Calculated properties

Within r²SCAN, an I_{Te} center in Pd₅ScTe in P4/mmm, #123 (1 in every 4 substituted) is found to have an energy of substitution of 1.3 eV.
A Bi_{Ti} center (5-fold site) in GeHfO₈Ti₂ in Cm, #8 (1 in every 6 substituted) was studied in r2SCAN-L (remark: doubtful: it includes the strain energy of another functional's geometry), where its energy of substitution equals 7.4 eV.
Within r²SCAN, a P_{As} center in skutterudite iridium triarsenide (1 in every 24 substituted) is found to have an energy of substitution of -0.2 eV.
Within r2SCAN+rVV10, an Ag_{Mn} center (next to 6 Al and 6 Mn) in gamma2-Al₈Mn₅ in R3m, #160 (1 in every 10 substituted) (remark: doubtful: it includes the strain energy of another functional's geometry) is found to have an energy of substitution of 0.8 eV.
Within r²SCAN, a Rh_{Al} center in fluorite-type purple plague (1 in every 32 substituted) (remark: doubtful) is found to have an energy of substitution of 1.0 eV.
An As_{Si} center (site 2 of 4) in GeSi₂Sn₂ in P1, #1 (1 in every 12 substituted) was studied in LDA (remark: doubtful: it includes the strain energy of another functional's geometry), where its energy of substitution equals 0.3 eV.
A Pb_{Mg} center in Ba₄Mg₃ in Cmmm, #65 (1 in every 12 substituted) was studied in PET-OMAD-S (machine-learned potential), where its energy of substitution equals -1.0 eV.
A N_{O} center in ClH₂LiO in Pmma, #51 (1 in every 8 substituted) was studied in HSE (remark: doubtful: it includes the strain energy of another functional's geometry), where its energy of substitution equals 4.5 eV.
Within LDA, a Ga_{Sn} center in full-Heusler NbNi₂Sn (1 in every 8 substituted) (remark: doubtful: it includes the strain energy of another functional's geometry) is found to have an energy of substitution of -0.7 eV.
Fe substituting for Rh (4-fold site) in La2Rh3PtP4 in C222 (1 in 9) was studied in PET-OMat-S (machine-learned potential), where its energy of substitution equals 0.5 eV.
Zn substituting for In in Y2ZrInC in P4/mmm (1 in 6) was studied in r²SCAN, where its energy of substitution equals 1.3 eV.
Within HSE, a Sb_{Zn} center (12-fold site) in NZn₃Zr₃ in Fd-3m, #227 (1 in every 12 substituted) is found to have an energy of substitution of -0.3 eV.